When IrRhMg2O8 [#65] is calculated with r2SCAN, the magnetisation is 0.18 T and the spin polarisation at Fermi level is 66 %.
We ran r2SCAN+rVV10 on CuTlRbCl4 [#11] and found that its hole mass (along b) is 0.96 m_e.
When C22H22CoN8O6S2 [#2] is calculated with r2SCAN+rVV10, the elastic constant (C45) is 0.8 GPa, the elastic constant (C46) is 1.7 GPa and the elastic constant (C56) is -1.8 GPa.
When Mg2S2O7 [#2] is calculated with r2SCAN + SOC, the valence spin splitting is 0.00 meV, the valence spin splitting coefficient α is 0.00 eV Å, the conduction spin splitting is 0.00 meV and the conduction spin splitting coefficient α is 0.00 eV Å.
When Sc13Ag2 [P-1] is calculated with r2SCAN, the nearest neighbours (Sc–Ag) is 2.83 Å and the nearest neighbours (Sc–Sc) is 3.04 Å.
When TiIn2FeO6 [#1] is calculated with r2SCAN+U shifted to the HSE06 gap, the calculated onset above band gap is 0.46 eV, the onset of direct absorption at 10 per μm is 3.66 eV, the direct absorption at 589 nm is 0.099 per μm and the efficiency of an ideal solar cell 0.5 μm thick by direct absorption is 11.2 %.
When ZrTl2Cl5F [#107] is calculated with r2SCAN+rVV10, the calculated least direct gap is 3.76 eV and the calculated band gap with spin-orbit coupling is 3.60 eV.
When Sn4GaPd3Sr2 [#115] is calculated with r2SCAN, the resistivity times mean free path along worst axis is 31.3 ×10⁻¹⁶ Ω m².